| Compound | System | Theory | Remark | Donor ionization energy (0/+) [eV] | E$_{CBM}$ - E(-/0) [eV] | E(0/+) - E$_{VBM}$ [eV] | Acceptor ionization energy (-/0) [eV] |
|---|---|---|---|---|---|---|---|
| O-site N in amorphous In-Ga mixed oxide ([In]:[Ga] = 2:1) | at an O site with original bond lengths of 1.87 and 1.92 Å (Ga–O) and 2.24 Å (In–O) | hybrid DFT (HSE06) | a learned potential made the glass; not checked against measurements, and a related check on crystals missed; a single hole may be bound too weakly; one site in one model; may include the glass's own relaxation | -0.35 | 0.85 | 2.78 | 1.59 |